Calculated properties

Within GGA-PBE, a nanosheet of FeTaSe₄ (+2.4% uniaxial strain along a shortest lattice vector) is found to have an in-plane strain perpendicular to the loading direction of -0.591 %.

Within GGA-PBE, a nanosheet of GaAsP₂ (-0.75% uniaxial strain along a shortest lattice vector) is found to have an in-plane strain perpendicular to the loading direction of 0.170 %.

Within r²SCAN, a nanosheet of W₃S₅Se (+1.5% uniaxial strain along a shortest lattice vector) is found to have an in-plane strain perpendicular to the loading direction of -0.345 %.

A nanosheet of elemental phosphorus (+1.6% uniaxial strain along a shortest lattice vector) was studied in GGA-PBEsol, where its in-plane strain perpendicular to the loading direction equals -1.680 %.

A nanosheet of Sb₄Se₅S (+0.8% uniaxial strain in its plane, at right angles to a shortest lattice vector) was studied in GGA-PBEsol, where its in-plane strain perpendicular to the loading direction equals -0.104 %.

Within GGA-PBEsol, a nanosheet of VSnSe₄ (-2% uniaxial strain in its plane, at right angles to a shortest lattice vector) is found to have an in-plane strain perpendicular to the loading direction of 0.472 %.

A sheet of ZrPtS2Se2 (+1.5% uniaxial strain in its plane, at right angles to a shortest lattice vector) was studied in GGA-PBE, where its in-plane strain perpendicular to the loading direction equals -0.266 %.

Within GGA-PBE, a nanosheet of Ga₃TeS₂ (+3% uniaxial strain in its plane, at right angles to a shortest lattice vector) is found to have an in-plane strain perpendicular to the loading direction of -0.610 %.

Within GGA-PBE, a nanosheet of NbWReS₆ (+0.5% uniaxial strain in its plane, at right angles to a shortest lattice vector) is found to have an in-plane strain perpendicular to the loading direction of -0.120 %.

A nanosheet of HfTaSe₂Te₂ (+4% uniaxial strain along a shortest lattice vector) was studied in GGA-PBEsol, where its in-plane strain perpendicular to the loading direction equals -0.855 %.

Within GGA-PBE, a nanosheet of tungsten(IV) telluride (+1% uniaxial strain in its plane, at right angles to a shortest lattice vector) is found to have an in-plane strain perpendicular to the loading direction of -0.328 %.

Within GGA-PBE, a nanosheet of Mo₂SeTe₃ (+1% uniaxial strain along a shortest lattice vector) is found to have an in-plane strain perpendicular to the loading direction of -0.234 %.

A nanosheet of Sn₃S₄Se₂ (-0.75% uniaxial strain in its plane, at right angles to a shortest lattice vector) was studied in GGA-PBEsol, where its in-plane strain perpendicular to the loading direction equals 0.186 %.

A nanosheet of Y₂C₂IBr (+2% uniaxial strain along a shortest lattice vector) was studied in GGA-PBE, where its in-plane strain perpendicular to the loading direction equals -0.221 %.

Within GGA-PBEsol, a sheet of NbMoS4 (+3% uniaxial strain in its plane, at right angles to a shortest lattice vector) is found to have an in-plane strain perpendicular to the loading direction of -0.706 %.

Within GGA-PBEsol, a nanosheet of TiZr₂S₆ (+1.2% uniaxial strain in its plane, at right angles to a shortest lattice vector) is found to have an in-plane strain perpendicular to the loading direction of -0.207 %.

Within GGA-PBEsol, a nanosheet of WSeTe (+1% uniaxial strain along a shortest lattice vector) is found to have an in-plane strain perpendicular to the loading direction of -0.172 %.

Within GGA-PBEsol, a nanosheet of WMoS₄ (+0.8% uniaxial strain along a shortest lattice vector) is found to have an in-plane strain perpendicular to the loading direction of -0.177 %.

Within r²SCAN, a sheet of Sn2ZrPtS4Se4 (+0.75% uniaxial strain in its plane, at right angles to a shortest lattice vector) is found to have an in-plane strain perpendicular to the loading direction of -0.219 %.

Within GGA-PBEsol, a nanosheet of CdMnCl₄ (-2% uniaxial strain in its plane, at right angles to a shortest lattice vector) is found to have an in-plane strain perpendicular to the loading direction of 0.678 %.

Within r²SCAN, a nanosheet of SnPt₂S₂Te₃Se (-2.4% uniaxial strain along a shortest lattice vector) is found to have an in-plane strain perpendicular to the loading direction of 0.600 %.

Within GGA-PBE, a nanosheet of LuNbSe₄ (-0.75% uniaxial strain in its plane, at right angles to a shortest lattice vector) is found to have an in-plane strain perpendicular to the loading direction of 0.151 %.

A nanosheet of MgSn₂O₃ (+2% uniaxial strain along a shortest lattice vector) was studied in DFT-LDA, where its in-plane strain perpendicular to the loading direction equals 0.013 %.

A nanosheet of Ti₂S₃Se (-2% uniaxial strain along a shortest lattice vector) was studied in DFT-LDA, where its in-plane strain perpendicular to the loading direction equals 0.685 %.